Q: What does LDA give for SnZnO2 (P4mm)?
A: The hole mass (harmonic mean over directions) is 0.826 m_e.

Task: estimate the PBE+D3(BJ) result for WSTe (R3m) (at 2 GPa).
Answer: hole mass (harmonic mean over directions) 0.728 m_e

Q: What does r²SCAN give for Ba2SnZrO6 (P4/mmm, No. 123) (remark: doubtful)?
A: The hole mass (harmonic mean over directions) is 1.408 m_e.

Q: What does PW91 give for Mg3ZnS3Se (Pmm2, No. 25) (-3% biaxial strain in the (001) plane) (remark: doubtful)?
A: The hole mass (harmonic mean over directions) is 0.820 m_e.